DFT results

Q: What does r²SCAN give for the (1 1 0) surface of TaMnFeSn [F-43m] (10.7 Å film)?
A: The γ_surf is 1.30 J m-2.

Q: What does EAM (force field) give for TaFe2Pt [I-4m2]?
A: The V/N is 13.3 Å³ per atom.

Task: estimate the PET-OMat-S (machine-learned potential) result for Fe4Pt4Pd2MnNi5 [P2/m].
Answer: V/N 13.2 Å³ per atom

Task: estimate the r2SCAN+SOC result for the neutral Sb vacancy (V_{Sb}) (site 2 of 2) in Sr8Sb5Te [I-4] (28-atom cell).
Answer: mean density of states in a window of roughly ±0.4 eV centred on EF 0.104 states/eV per atom

Q: What does r²SCAN give for the (100) surface of TaNb2W8 [C2/m] (7.8 Å film)?
A: The average nearest-neighbour interatomic distance is 2.697 Å, the film thickness t from the outermost nuclear positions is 6.868 Å and the minimum distance between any two atoms is 2.675 Å.

Task: estimate the HSE06+D3(BJ) result for a sheet of In2SSeTe [Cm] (1 layer) (remark: doubtful: it includes the strain energy of another functional's geometry).
Answer: enthalpy of formation -0.41 eV/atom

Task: estimate the r2SCAN+D3(BJ)-ATM result for a neutral Sc vacancy (site 2 of 4) in YScN2 [Pmm2] (32-atom cell) (remark: doubtful: the moment doesn't fit the electron count, so bands are partly filled on this k-mesh).
Answer: total spin moment ms of the cell 2.172 μ_B and maximum local spin moment 0.322 μ_B

Task: estimate the PBEsol+DMFT result for the (100) surface of NbW4Mo [C2/m] (7.8 Å film).
Answer: largest lasting magnetic moment of any d shell in the paramagnetic regime 0.081 μ_B, largest instantaneous d-shell magnetic moment 1.736 μ_B and quasiparticle mass renormalisation 1.034

Q: What does r2SCAN+SOC give for a neutral Rh antisite on the W site (Rh_{W}) in Mg3WRh4 [I4/mmm] (32-atom cell)?
A: The mean density of states in a window of roughly ±0.4 eV centred on EF is 0.432 states/eV per atom.

Q: What does GGA-PBEsol give for a vanadium-for-Ti substitution in cesium hexafluorotitanate [Fm-3m] (1 in 4)?
A: The total spin moment ms of the cell is 1 μ_B and the maximum local spin moment is 0.822 μ_B.

Task: estimate the HSE result for the (1 1 0) surface of Mg4La2PtAg [Amm2] (7.8 Å film) (remark: doubtful: it includes the strain energy of another functional's geometry).
Answer: γ_surf 1.11 J m-2

Task: estimate the HSE result for FrOsF6 [R-3].
Answer: maximum local spin moment 1.742 μ_B